YInS3 (#11), electrons / HSE06+SOC / thermopower at 300 K for a doping level of 1e+18 cm⁻³ -476 μV/K / thermopower at 300 K for a doping level of 1e+19 cm⁻³ -280 μV/K / thermopower at 300 K for a doping level of 1e+20 cm⁻³ -111 μV/K / thermopower at 300 K for a doping level of 1e+21 cm⁻³ -28 μV/K
AuSbO3 (#12), holes / r²SCAN+SOC (remark: The undoped crystal's own electrons and holes change the coefficient by 10 μV/K or more up to 10²⁰ per cm³ at 300 K, up to 10²⁰ at 600 K and up to 10²¹ at 900 K, and the second set's often at heavier doping and lower temperature too. Those values, of which some even have their sign reversed, hang on the overlap, and on giving electrons and holes the same relaxation time. r2SCAN can close a real gap. HSE06 gives these bands a gap of 0.44 eV) / thermopower at 900 K for a doping level of 1e+18 cm⁻³ -33 μV/K / thermopower at 900 K for a doping level of 1e+19 cm⁻³ -29 μV/K / thermopower at 900 K for a doping level of 1e+20 cm⁻³ 2 μV/K / thermopower at 900 K for a doping level of 1e+21 cm⁻³ 88 μV/K
Bi2Te3 (#12), holes / r²SCAN+SOC (remark: The undoped crystal's own electrons and holes change the coefficient by 10 μV/K or more up to 10¹⁹ per cm³ at 300 K, up to 10²⁰ at 600 K and up to 10²⁰ at 900 K, and the second set's often at heavier doping and lower temperature too. Those values, of which some even have their sign reversed, hang on the gap, and on giving electrons and holes the same relaxation time. r2SCAN usually makes a gap too narrow. HSE06 gives these bands a gap of 0.13 eV) / thermopower at 600 K for a doping level of 1e+18 cm⁻³ -32 μV/K / thermopower at 600 K for a doping level of 1e+19 cm⁻³ 2 μV/K / thermopower at 600 K for a doping level of 1e+20 cm⁻³ 168 μV/K / thermopower at 600 K for a doping level of 1e+21 cm⁻³ 81 μV/K
Ba2Bi2S5 (#12) / r²SCAN+rVV10 / one-dimensional r.m.s. amplitude of vibration of barium atoms at 0 K 0.043 Å / one-dimensional r.m.s. amplitude of vibration of bismuth atoms at 0 K 0.037 Å / one-dimensional r.m.s. amplitude of vibration of sulfur atoms at 0 K 0.059 Å